Computed values

AuIn₄Ir (R-3m) | PET-MAD-S 1.6 (machine-learned potential) | elastic tensor component C44 18.99 GPa
ordered Zr₀.₅Ti₀.₅O₂ (001) (P2₁2₁2), film 11.4 angstroms in thickness | optB88-vdW | surface energy γ 2.58 J m-2